Computed values

## Ta solute at the Σ3 (112)[1-10] STGB in fcc Cu, 1 solute atom per 0.63 nm²
r2SCAN results
remark: not checked against measurements
ΔE_seg,FS from substitutional bulk Cu, solute in as-cleaved position, negative if bound: 0.43 eV